compound & space group & case & theory & remark & result \\
\hline
RhAl & Pm-3m & Cl trapped at a vacancy of Al, Cl next to 8 Rh and 6 Al, including the vacancy's formation, Cl taken from HCl with release of H2, removed Al referred to the pure element & PBEsol on rescaled r2SCAN geometries & not checked against measurements & solution energy (without zero-point energy) 5.24 eV; solution energy (with zero-point energy from r2SCAN) 5.22 eV \\
TaB$_2$ & P6/mmm, #191 & copper replacing tantalum & DFT-r2SCAN & not checked against measurements; the ideal crystal is unstable in this method & solution energy (against bulk Cu and bulk Ta) 2.06 eV \\
TiN & Fm$\bar{3}$m, #225 & platinum replacing titanium, rich limits from the elemental reference phases or the onset of spontaneous vacancy formation, neglecting secondary compound phases & RPBE on r2SCAN geometries & not checked against measurements & solution energy (Ti-rich, Pt from bulk Pt) 6.00 eV; solution energy (N-rich, Pt from bulk Pt) 4.24 eV \\
WN & Pm-3m & interstitial Au & optB86b-vdW on r2SCAN geometries & not checked against measurements & solution energy (against bulk Au) 5.14 eV \\
an extra Ca atom in hydrogenated amorphous silicon carbonitride (SiCN:H) with 39% H & - & charge +2, Fermi level at mid-gap, mean over cells' lowest sites & r2SCAN+rVV10 on r2SCAN geometries & not checked against measurements; the glass is a bond-switching model; the glass settled further in some cells & solution energy (against bulk Ca) -0.03 eV; solution energy (against a free Ca atom) -2.27 eV \\
CoSi2 & Fm-3m & Ge on Si's site, rich limits set by the pure elements or spontaneous vacancies, ignoring other compounds & RPBE on r2SCAN geometries & not checked against measurements & solution energy (Co-rich, Ge from bulk Ge) 0.10 eV; solution energy (Si-rich, Ge from bulk Ge) 0.72 eV \\
Mo3Al & Pm-3n & F trapped at a vacancy of Mo, F next to 1 Al and 2 Mo, including the vacancy's formation, F taken from HF with release of H2, removed Mo referred to the pure element & PBEsol on rescaled r2SCAN geometries & not checked against measurements & solution energy (without zero-point energy) 4.28 eV; solution energy (with zero-point energy from r2SCAN) 4.21 eV \\
a-SiO$_2$ with a low mass density & - & one CO2 molecule, energetically preferred site in one glass model, centered 2.93 Å from the nearest atom of the unperturbed network, closest approach C–O at 2.94 Å & r2SCAN+rVV10 & not checked against measurements; the glass is a bond-switching model & solution energy (from the free gas, negative if bound) -0.45 eV; zero-point correction to the solution energy 0.02 eV \\
organosilicate glass (SiCOH) with CH2 as a quarter of its bridges (modelled as Si32C16O48H32) & - & one HF molecule, at one cell's lowest site, centred 2.44 Å from the nearest atom of the undisturbed glass, closest contact H to O 1.61 Å & PBE0-D3(BJ) on r2SCAN+rVV10 geometries & not checked against measurements; the glass is a bond-switching model & solution energy (from the free gas, negative if bound) -0.57 eV \\
ScAl & Pm$\bar{3}$m, #221 & Cl bound to the Al vacancy, Cl coordinated by 1 Al and 4 Sc, vacancy formation energy included, Cl from HCl releasing H$_2$, removed Al referenced to elemental Al & DFT-r2SCAN & not checked against measurements & solution energy (without zero-point energy) 1.17 eV; solution energy (with zero-point energy) 1.17 eV \\
Mo_i in amorphous Al$_2$O$_3$ & - & +4 charge state, Fermi level at the middle of the gap, averaged over supercells using the most stable site in each & PBEsol on r2SCAN geometries & not checked against measurements; a learned potential made the glass; this method may prefer other sites & solution energy (against bulk Mo) 3.28 eV; solution energy (against a free Mo atom) -3.84 eV \\
CuAl$_2$ & I4/mcm, #140 & sodium replacing aluminum, rich limits from the elemental reference phases or the onset of spontaneous vacancy formation, neglecting secondary compound phases & RPBE on r2SCAN geometries & not checked against measurements & solution energy (Cu-rich, Na from bulk Na) 0.86 eV; solution energy (Al-rich, Na from bulk Na) 1.09 eV \\
Na_i in amorphous WN & - & geometry-optimized from the largest cavities, site average & DFT-r2SCAN & not checked against measurements; a learned potential made the glass & solution energy (against bulk Na) -0.34 eV \\
Ti$_2$AlC & P6$_3$/mmc, #194 & ruthenium replacing aluminum & optB86b-vdW on r2SCAN geometries & not checked against measurements & solution energy (against bulk Ru and bulk Al) 1.39 eV \\
Cu_i in amorphous GeSe & - & +1 charge state, Fermi level at the middle of the gap, averaged over supercells using the most stable site in each & r2SCAN+rVV10 on r2SCAN geometries & not checked against measurements; a learned potential made the glass & solution energy (against bulk Cu) 0.02 eV; solution energy (against a free Cu atom) -4.12 eV \\
MoSi$_2$ & I4/mmm, #139 & sodium replacing molybdenum & optB86b-vdW on r2SCAN geometries & not checked against measurements; may not be converged with the cell's size & solution energy (against bulk Na and bulk Mo) 4.50 eV \\
TiAlN$_2$ & I4$_1$/amd, #141 & silicon replacing nitrogen, chemically ordered alloy & RPBE on r2SCAN geometries & not checked against measurements & solution energy (against bulk Si and N2) 7.35 eV \\
NiSi & Pnma & interstitial Pd & PBEsol on r2SCAN geometries & not checked against measurements; it pushes an atom of Ni off its site & solution energy (against bulk Pd) 0.77 eV \\
WC & P$\bar{6}$m2, #187 & molybdenum interstitial & PBEsol on r2SCAN geometries & not checked against measurements & solution energy (against bulk Mo) 11.00 eV \\
RuAl & Pm-3m & F trapped at a vacancy of Ru, F next to 2 Al and 2 Ru, including the vacancy's formation, F taken from HF with release of H2, removed Ru referred to the pure element & DFT-r2SCAN & not checked against measurements & solution energy (without zero-point energy) 2.51 eV; solution energy (with zero-point energy) 2.44 eV \\
Rh & Fm-3m & interstitial N, most stable site, N next to 6 Rh, N taken from N2 gas & DFT-r2SCAN & this method missed its lab check on heats of solution & solution energy (without zero-point energy) 1.74 eV; solution energy (with zero-point energy) 1.75 eV \\
Co & Fm-3m & F trapped at a vacancy, ferromagnetic, F next to 9 Co, including the vacancy's formation, F taken from HF with release of H2 & RPBE & not checked against measurements & solution energy (without zero-point energy) 3.48 eV; solution energy (with zero-point energy) 3.40 eV \\
fluorosilicate glass (SiOF) with 7% F (modelled as Si36F8O68) & - & one Xe atom, at one cell's lowest site, centred 3.61 Å from the nearest atom of the undisturbed glass, closest contact Xe to F 3.64 Å & rev-vdW-DF2 on r2SCAN+rVV10 geometries & not checked against measurements; the glass is a bond-switching model & solution energy (from the free gas, negative if bound) -0.36 eV \\
Mo_i in amorphous Ta$_2$O$_5$ & - & +3 charge state, Fermi level at the middle of the gap, averaged over supercells using the most stable site in each & r2SCAN+rVV10 on r2SCAN geometries & not checked against measurements; a learned potential made the glass & solution energy (against bulk Mo) -1.00 eV; solution energy (against a free Mo atom) -6.98 eV \\
OSG network (SiCOH) of composition Si$_{30}$C$_{10}$O$_{55}$H$_{30}$ with a third as many CH3 groups as silicon atoms & - & one N2 molecule, energetically preferred site in one glass model, centered 2.51 Å from the nearest atom of the unperturbed network, closest approach N–H at 2.62 Å & r2SCAN on r2SCAN+rVV10 geometries & not checked against measurements; the glass is a bond-switching model; a structure isn't fully relaxed & solution energy (from the free gas, negative if bound) -0.04 eV \\
Al3Sc & Pm-3m & Cl trapped at a vacancy of Sc, Cl next to 12 Al, including the vacancy's formation, Cl taken from HCl with release of H2, removed Sc referred to the pure element & RPBE on rescaled r2SCAN geometries & not checked against measurements & solution energy (without zero-point energy) 3.92 eV; solution energy (with zero-point energy from r2SCAN) 3.90 eV \\
Ta$_2$N & P$\bar{3}$1m, #162 & H bound to the N vacancy, most favorable of the nonequivalent N sites, H in 6-fold Ta coordination, counting the cost of creating the vacancy, chemical potentials of H from gaseous H$_2$ and of N from its elemental phase & RPBE on rescaled r2SCAN geometries & not checked against measurements & solution energy (without zero-point energy) 2.40 eV; solution energy (with zero-point energy from r2SCAN) 2.40 eV \\
Ta_i in amorphous TaN & - & geometry-optimized from the largest cavities, site average & RPBE on r2SCAN geometries & not checked against measurements; a learned potential made the glass & solution energy (against bulk Ta) 0.55 eV \\
WSi$_2$ & I4/mmm, #139 & sodium replacing silicon & RPBE on r2SCAN geometries & not checked against measurements; may not be converged with the cell's size & solution energy (against bulk Na and bulk Si) 3.36 eV \\
Nb$_2$N & P$\bar{3}$1m, #162 & copper replacing nitrogen, lowest-energy inequivalent site & optB86b-vdW on r2SCAN geometries & not checked against measurements & solution energy (against bulk Cu and N2) 6.25 eV \\
IrO2 & P42/mnm & F trapped at a vacancy of O, F next to 3 Ir and 1 O, including the vacancy's formation, F taken from F2 gas, removed O referred to the pure element & r2SCAN+rVV10 on rescaled r2SCAN geometries & not checked against measurements & solution energy (without zero-point energy) 0.10 eV; solution energy (with zero-point energy from r2SCAN) 0.14 eV \\
amorphous Ta$_2$O$_5$ network & - & one Ar atom, energetically preferred site in one glass model, centered 2.59 Å from the nearest atom of the unperturbed network, closest approach Ar–O at 2.76 Å & r2SCAN+rVV10 & not checked against measurements; a learned potential made the glass & solution energy (from the free gas, negative if bound) 0.17 eV; zero-point correction to the solution energy 0.03 eV \\